We ran optB88-vdW on a neutral vacant tungsten site (Va_W) (site 2 of 2) in CuTi2W2 [#8] (25 atoms per supercell) and found that its density of electronic states g(E) within roughly 0.4 eV on either side of the Fermi level is 1.054 states/eV per atom. When a neutral vacant tellurium site (Va_Te) in S3TaTeW [#156] (relative to the pure elements, supercell of 24 atoms) is calculated with r2SCAN+rVV10, the formation enthalpy is 2.1 eV. When diamond cubic Si [#227] is calculated with DFT-LDA, the theoretical bandgap energy is 0.5 eV. When it is measured, the band gap is 1.11 eV (300 K). We ran DFT (PBEsol) on neutral tellurium on the tantalum site (Te_Ta) in Se2TaTe2Zr [#10] (24 atoms per supercell) and found that its average outward breathing displacement of the defect's nearest neighbours is 0.145 angstrom and its maximum atomic displacement in the host lattice is 0.193 angstrom. We ran DFT-LDA on the CoRu3 (001) surface [#12] (4.6-Å-thick slab) and found that its work function is 5.0 eV. When an atomically thin sheet of ordered GaTe0.5Se0.5 [#160] (thickness of 2 layers) is calculated with DFT-LDA (remark: doubtful), the VBM depth below vacuum is 5.0 eV. We ran DFT (PBEsol) on a neutral vacant indium site (Va_In) in In2N4ScY [#47] (32 atoms per supercell) (remark: doubtful: the moment doesn't fit the electron count, so bands are partly filled on this k-mesh) and found that its theoretical HOMO-LUMO gap is 0.000 eV. We ran DFT (PBEsol) on a film with its surfaces parallel to the (001) planes of CaCl2 (roughly 10 Å in thickness, outermost Ca sites occupied by Ba) and found that its VBM depth below vacuum is 5.4 eV. We ran SCAN on a boron-for-carbon substitution (B_C) in otavite (CCdO3) (doped with 25% boron) and found that its net magnetic moment of the simulation cell (spin only) is 1 μB and its largest on-site spin moment is 0.222 μB. We ran r2SCAN meta-GGA on a neutral vacant tantalum site (Va_Ta) in ordered Ta0.5Nb0.5N [#38] (biaxially strained by +3% in the (11-20) plane, cell of 32 atoms) and found that its density of electronic states g(E) within roughly 0.4 eV on either side of the Fermi level is 0.215 states/eV per atom. We ran PBE+D3(BJ) on neutral interstitial hydrogen (H_i) in ordered GaTe0.25Se0.5S0.25 [#156] (32 atoms per supercell) and found that its maximum atomic displacement in the host lattice is 0.392 angstrom. We ran DFT (PBEsol) on a neutral Te vacancy in Mg3Cu2As2Te [P4/mmm] (32-atom cell, from the pure elements) and found that its formation enthalpy is 2.0 eV.